First-principles data

According to r2SCAN+rVV10//rev-vdW-DF2, NH3* → NH2* + H* on Mo(321) precovered with 6.3 I/nm² (supercell area of 1.11 nm²) (remark: the same calculation in rev-vdW-DF2 missed its lab check on clean surfaces' barriers; the barrier may be too high, as the path starts above the reactants' lowest state; the layer rearranges into a higher form than its reference, and a lower one may exist; any barrier to entering the layer is left out) has an apparent activation barrier, referenced to the gas-phase reactant of -0.04 eV.
At the RPBE//rev-vdW-DF2 level, HCHO(ads) → HCO(ads) + H(ads) on Rh(111) at a CH2CHCH2 precoverage of 3.0 nm⁻² (supercell area of 1.01 nm²) (remark: any barrier to entering the layer is left out) shows an apparent activation barrier, referenced to the gas-phase reactant of 0.09 eV.
According to RPBE//rev-vdW-DF2, the reaction HCOOH* → COOH* + H* on Ru(0001) precovered with 1.9 chd per nm² (1.59 nm² cell, chd: 1,3-cyclohexadiene) (remark: any barrier to entering the layer is left out) has an apparent activation barrier, referenced to the gas-phase reactant of 0.56 eV.
According to r2SCAN+rVV10//rev-vdW-DF2, the reaction [CH3][N]1[SiH]2[N]([CH3])[C]12[CH3]* → cyclo[C(CH3)N(CH3)SiHN(CH3)]* on Ni/Si-terminated NiSi(010) (axes b < a < c) (remark: the same calculation in rev-vdW-DF2 missed its lab check; it probably has a faster way to split; an earlier saddle may be higher; further bonds break past the saddle; the top lies below the separated reactants or products) has an apparent activation barrier, referenced to the gas-phase reactant of -3.84 eV.
According to optB88-vdW//rev-vdW-DF2, CH3CH2OH(ads) → CH3CHOH(ads) + H(ads) on MeCp-covered Ir(111) (1.9 MeCp/nm²) (supercell area of 1.61 nm²) (remark: the same calculation in rev-vdW-DF2 missed its lab check on clean surfaces' barriers; any barrier to entering the layer is left out) has an apparent activation barrier, referenced to the gas-phase reactant of 0.00 eV.